w-GaN:In with In at 8.33% of cation sites, (0001)-oriented film at -2% biaxial strain, single Ga₄₄In₄N₄₈ special quasirandom structure
functional: DFT (PBEsol)
remark: not checked against measurements
electromechanical coupling coefficient k_t²: 0.8 %

Hf₀.₅Zr₀.₅O₂, polar orthorhombic phase (Pca21), (011) thin film under 0% epitaxial strain, equal biaxial, one Hf₁₆Zr₁₆O₆₄ SQS supercell, single-domain, Cartesian 1 along the longest lattice vector of the polar cell, 3 along +P with fluorite as the zero of polarization
functional: r2SCAN meta-GGA
remark: not checked against measurements
elastic stiffness coefficient c44 (Voigt notation): 92 GPa
elastic stiffness coefficient c55 (Voigt notation): 89 GPa
elastic stiffness coefficient c66 (Voigt notation): 129 GPa

Al₂SiO₅ with an amorphous structure, reaction Al-O + HF → Al-F + H-O of one molecule with one Al-O bond, single representative site, initially r(Al–O) = 1.75 Å, 4 O on the attacked Al, 3 Al on the leaving O, angles to the bond 93°/146°, transition state
functional: r2SCAN+rVV10
remark: a learned potential made the glass; other bonds change too; a higher saddle may lie on the way
Bader charge on the attacked Al atom: 2.51 e
Bader charge q(O) of the leaving atom: -1.58 e
Bader charge of the fluorine from the molecule: -0.80 e
partial charge (Bader) on the transferred H: 0.66 e

amorphous SiO₂ with 4.1×10¹⁴ OH/cm², methoxo(methyl)bis(methylcyclopentadienyl)hafnium adsorbed on a full inhibitor layer of butylphosphonic acid (bound by BuPO3H2 + OH* → PC4H10O3* + H2O; 3.4 per nm²), less one molecule per cell,, at a gas pressure of 10 Pa, in a 1.45 nm² simulation cell
functional: transition-state theory on HSE06-D3(BJ)//r2SCAN+rVV10
remark: not checked against measurements; a better pose may have been missed; one patch of a glass that a learned potential made; the slab has a lower form; with estimated vibrations
log10 of the equilibrium fractional coverage by the intact molecule at 250 °C, ignoring reactions: -6.2